DFT results

Task: estimate the DFT-PBEsol result for Sr2GaTaO6 (I4/m).
Answer: ΔH_f -2.9 eV atom⁻¹

Q: What does PBE+D4 give for antiperovskite Ca3NBi (#221)?
A: The ΔH_f is -1.0 eV atom⁻¹.

Task: estimate the DFT-PBE result for SnC3Si12 (I-4m2) (remark: doubtful: it includes the strain energy of another functional's geometry).
Answer: ΔH_f 0.4 eV atom⁻¹

Q: What does r²SCAN+D4 give for hieratite (K2SiF6) (remark: doubtful: it includes the strain energy of another functional's geometry)?
A: The ΔH_f is -3.4 eV atom⁻¹.
Measurements on K2SiF6 (Fm-3m) find a formation enthalpy of -2956 kJ/mol (298 K).